Computed values

* amorphous In2O3, O atom (bonded to 4 In; 3.98 Å from the defect) (the lower in coupling of 2 such) at an O vacancy holding one H (charge +1; as H on metal; the missing O was bonded to 3 In; nearest metals In at 2.3 Å, In at 2.7 Å, In at 2.8 Å, In at 2.8 Å and In at 3.6 Å): r²SCAN (remark: such values missed their lab check; a learned potential made the glass) C_Q(¹⁷O) -2.07 MHz, EFG tensor asymmetry 0.32
* non-crystalline In–Ga–Zn oxide with [In]:[Ga]:[Zn] = 4:2:3, O atom (bonded to 1 In, 1 Ga and 1 Zn at 1.83 to 2.19 Å), pristine, quenched model 5: r²SCAN (remark: such values missed their lab check; a learned potential made the glass) C_Q(¹⁷O) 4.68 MHz, EFG tensor asymmetry 0.65
* non-crystalline In–Ga–Zn oxide with [In]:[Ga]:[Zn] = 2:1:1, O atom (bonded to 1 In and 2 Ga at 1.81 to 2.16 Å), pristine, quenched model 2: r²SCAN (remark: such values missed their lab check; a learned potential made the glass) C_Q(¹⁷O) -4.93 MHz, EFG tensor asymmetry 0.87
* InGaZnO4 quenched into the amorphous state at 3 K ps⁻¹, O atom (bonded to 1 In, 1 Ga and 1 Zn; 2.41 Å from the defect) at an O vacancy holding two H (charge 0; as two H on metals; the missing O was bonded to 1 In, 1 Ga and 2 Zn; nearest metals Ga at 1.9 Å, Zn at 2.2 Å, In at 2.4 Å, Zn at 2.5 Å and Ga at 3.5 Å): LAK on r²SCAN geometries (remark: such values missed their lab check; a learned potential made the glass) C_Q(¹⁷O) 5.19 MHz
* a-InGaO (In:Ga = 2:1), O atom (bonded to 3 In and 1 Ga; 3.95 Å from the defect) at an O vacancy (charge +2; the missing O was bonded to 2 In and 2 Ga; nearest metals Ga at 2.2 Å, In at 2.6 Å, In at 2.7 Å, Ga at 2.7 Å and Ga at 3.4 Å): LAK on r²SCAN geometries (remark: such values missed their lab check; a learned potential made the glass) C_Q(¹⁷O) -2.55 MHz
* non-crystalline In–Ga–Zn oxide with [In]:[Ga]:[Zn] = 1:1:2, O atom (bonded to 2 In and 2 Zn; 2.62 Å from the defect) at an O vacancy holding one H (charge -1; as H on metal; the missing O was bonded to 2 Ga and 1 Zn; nearest metals Ga at 1.6 Å, Zn at 2.0 Å, In at 3.0 Å, Zn at 3.2 Å and Zn at 3.4 Å): r²SCAN (remark: such values missed their lab check; a learned potential made the glass; it may ionize in a larger cell; metals trap two of the electrons, and in HSE06 such forms are almost never as stable as charge +1; includes a lasting rearrangement of the glass) C_Q(¹⁷O) -2.60 MHz, EFG tensor asymmetry 0.56
* amorphous In-Ga-Zn oxide (In:Ga:Zn = 5:1:6), O atom (bonded to 2 In and 2 Zn; 3.47 Å from the defect) at interstitial H (charge +1; as a hydroxyl; nearest metals Zn at 2.3 Å, In at 2.4 Å, In at 2.5 Å, Zn at 2.6 Å and In at 3.0 Å): LAK on r²SCAN geometries (remark: such values missed their lab check; a learned potential made the glass) C_Q(¹⁷O) -3.29 MHz
* non-crystalline In–Ga–Zn oxide with [In]:[Ga]:[Zn] = 3:1:2, O atom (of a hydroxyl; neighbours Ga at 1.92 Å (which has 5 O), Zn at 1.94 Å (5 O); H at 0.988 Å; 0.99 Å from the defect) at an O vacancy holding two H (charge +2; as one H on metal and a hydroxyl; the missing O was bonded to 2 In and 1 Ga; nearest metals In at 2.1 Å, In at 2.4 Å, Ga at 2.4 Å, Ga at 3.2 Å and Zn at 3.5 Å): LAK on r²SCAN geometries (remark: such values missed their lab check; a learned potential made the glass) C_Q(¹⁷O) -5.11 MHz, EFG tensor asymmetry 0.32
* amorphous Ga2O3, O atom (bonded to 3 Ga at 1.86 to 1.96 Å), defect-free, quenched sample 4: HSE06 on r²SCAN geometries (remark: such values missed their lab check; a learned potential made the glass) C_Q(¹⁷O) 5.84 MHz
* a-GaZnO (Ga:Zn = 1:5), O atom (bonded to 4 Zn at 1.91 to 2.00 Å), pristine, quenched model 1: HSE06 on r²SCAN geometries (remark: such values missed their lab check; a learned potential made the glass) C_Q(¹⁷O) 1.42 MHz
* non-crystalline In–Ga–Zn oxide with [In]:[Ga]:[Zn] = 4:1:1, O atom (bonded to 2 In, 1 Ga and 1 Zn; 3.25 Å from the defect) at interstitial H (charge +1; as a hydroxyl; nearest metals Ga at 2.4 Å, In at 2.6 Å, In at 2.6 Å, In at 2.9 Å and Ga at 3.2 Å): LAK on r²SCAN geometries (remark: such values missed their lab check; a learned potential made the glass) C_Q(¹⁷O) -1.97 MHz
* non-crystalline In–Ga–Zn oxide with [In]:[Ga]:[Zn] = 2:2:1, O atom (bonded to 1 In, 1 Ga and 1 Zn at 1.78 to 2.16 Å), pristine, quenched model 4: LAK on r²SCAN geometries (remark: such values missed their lab check; a learned potential made the glass) C_Q(¹⁷O) -3.16 MHz
* non-crystalline In–Ga–Zn oxide with [In]:[Ga]:[Zn] = 3:2:1, O atom (bonded to 3 Ga; 2.71 Å from the defect) at an O vacancy (charge 0; the missing O was bonded to 2 In and 2 Ga; nearest metals In at 2.1 Å, In at 2.1 Å, Ga at 2.1 Å, Ga at 2.4 Å and In at 3.5 Å): r²SCAN (remark: such values missed their lab check; a learned potential made the glass) C_Q(¹⁷O) 5.05 MHz, EFG tensor asymmetry 0.16
* a-InZnO (In:Zn = 1:5), O atom (bonded to 4 Zn; 2.92 Å from the defect) at an O vacancy holding one H (charge -1; as H on metal; the missing O was bonded to 4 Zn; nearest metals Zn at 1.8 Å, Zn at 1.9 Å, Zn at 2.2 Å, Zn at 2.8 Å and Zn at 3.4 Å): LAK on r²SCAN geometries (remark: such values missed their lab check; a learned potential made the glass; it may ionize in a larger cell; metals trap two of the electrons, and in HSE06 such forms are almost never as stable as charge +1) C_Q(¹⁷O) -2.34 MHz
* non-crystalline In–Ga–Zn oxide with [In]:[Ga]:[Zn] = 5:1:3, O atom (bonded to 1 In and 2 Ga; 3.49 Å from the defect) at an O vacancy holding two H (charge +2; as one H on metal and a hydroxyl; the missing O was bonded to 3 In and 1 Ga; nearest metals Ga at 1.8 Å, In at 2.3 Å, In at 2.3 Å, In at 2.3 Å and In at 3.5 Å): r²SCAN (remark: such values missed their lab check; a learned potential made the glass) C_Q(¹⁷O) -4.80 MHz, EFG tensor asymmetry 0.84
* amorphous In-Zn oxide (In:Zn = 1:3), O atom (bonded to 4 Zn; 3.35 Å from the defect) at an O vacancy holding one H (charge +1; as H on metal; the missing O was bonded to 1 In and 3 Zn; nearest metals Zn at 1.7 Å, In at 2.1 Å, Zn at 2.2 Å, Zn at 2.5 Å and Zn at 3.1 Å): LAK on r²SCAN geometries (remark: such values missed their lab check; a learned potential made the glass) C_Q(¹⁷O) -2.16 MHz
* a-InGaO (In:Ga = 1:5), O atom (bonded to 1 In and 2 Ga; 2.27 Å from the defect) at an O vacancy holding one H (charge +1; as H on metal; the missing O was bonded to 3 Ga; nearest metals Ga at 2.0 Å, Ga at 2.2 Å, Ga at 2.7 Å, Ga at 3.0 Å and Ga at 3.3 Å): HSE06 on r²SCAN geometries (remark: such values missed their lab check; a learned potential made the glass; includes a lasting rearrangement of the glass) C_Q(¹⁷O) 6.18 MHz
* non-crystalline In–Ga–Zn oxide with [In]:[Ga]:[Zn] = 1:1:4, O atom (bonded to 1 Ga and 2 Zn; 2.03 Å from the defect) at an O vacancy (charge +2; the missing O was bonded to 1 Ga and 3 Zn; nearest metals Zn at 2.2 Å, Zn at 2.4 Å, Ga at 2.4 Å, Zn at 2.6 Å and Ga at 3.1 Å): LAK on r²SCAN geometries (remark: such values missed their lab check; a learned potential made the glass) C_Q(¹⁷O) 4.00 MHz
* a-InGaO (In:Ga = 1:1), O atom (bonded to 3 In and 1 Ga; 2.74 Å from the defect) at an O vacancy holding one H (charge +1; as H on metal; the missing O was bonded to 3 In and 1 Ga; nearest metals Ga at 1.9 Å, In at 2.2 Å, In at 2.5 Å, In at 2.8 Å and In at 3.2 Å): r²SCAN (remark: such values missed their lab check; a learned potential made the glass) C_Q(¹⁷O) -1.38 MHz, EFG tensor asymmetry 0.86
* non-crystalline In–Ga–Zn oxide with [In]:[Ga]:[Zn] = 1:3:6, O atom (bonded to 3 Zn; 2.99 Å from the defect) at interstitial H (charge +1; as a hydroxyl; nearest metals Zn at 2.2 Å, Zn at 2.4 Å, Zn at 2.4 Å, Ga at 2.6 Å and Zn at 2.8 Å): HSE06 on r²SCAN geometries (remark: such values missed their lab check; a learned potential made the glass; includes a lasting rearrangement of the glass; the sign means little, as η is near 1) C_Q(¹⁷O) 2.99 MHz
* amorphous In-Ga-Zn oxide (In:Ga:Zn = 3:1:1), O atom (bonded to 1 In, 1 Ga and 1 Zn at 1.83 to 2.10 Å), defect-free, quenched sample 1: r²SCAN with semicore states (remark: such values missed their lab check; a learned potential made the glass) C_Q(¹⁷O) 4.34 MHz
* non-crystalline In–Ga–Zn oxide with [In]:[Ga]:[Zn] = 1:3:2, O atom (bonded to 4 Zn; 3.75 Å from the defect) at interstitial H (charge -1; as a hydroxyl; nearest metals Ga at 2.4 Å, Zn at 2.5 Å, Zn at 2.5 Å, Zn at 2.7 Å and Ga at 2.7 Å): HSE06 on r²SCAN geometries (remark: such values missed their lab check; a learned potential made the glass; metals trap two of the electrons, and in HSE06 such forms are almost never as stable as charge +1; includes a lasting rearrangement of the glass) C_Q(¹⁷O) 2.42 MHz
* a-InGaO (In:Ga = 1:2), O atom (neighbours Ga at 1.86 Å (which has 5 O), In at 2.04 Å (5 O), In at 2.14 Å (6 O); H at 2.26 Å; 2.26 Å from the defect) at interstitial H (charge -1; as H on metal; nearest metals Ga at 1.5 Å, Ga at 2.1 Å, In at 2.8 Å, Ga at 2.8 Å and In at 2.9 Å): HSE06 on r²SCAN geometries (remark: such values missed their lab check; a learned potential made the glass; usually not the lowest form at this charge) C_Q(¹⁷O) 6.13 MHz, EFG tensor asymmetry 0.49
* non-crystalline In–Ga–Zn oxide with [In]:[Ga]:[Zn] = 2:3:1, O atom (bonded to 1 In and 3 Ga at 1.84 to 2.25 Å), pristine, quenched model 1: r²SCAN (remark: such values missed their lab check; a learned potential made the glass) C_Q(¹⁷O) 3.34 MHz, EFG tensor asymmetry 0.68
* a-InZnO (In:Zn = 1:2), O atom (bonded to 1 In and 3 Zn; 3.97 Å from the defect) at an O vacancy (charge 0; the missing O was bonded to 4 In; nearest metals In at 1.7 Å, In at 1.8 Å, In at 2.5 Å, Zn at 2.9 Å and In at 2.9 Å): r²SCAN (remark: such values missed their lab check; a learned potential made the glass; includes a lasting rearrangement of the glass) C_Q(¹⁷O) -2.72 MHz, EFG tensor asymmetry 0.41